Simulation summary

SOGGA11-X predicts that SrN6 (P21/m, monoclinic) (on the lattice of BaN6) has a calculated band gap of 7.0 eV.
PBEsol+DMFT predicts that CuCrTe2 (R-3m, rhombohedral) (at 2 GPa) has a calculated band gap of 0.0 eV.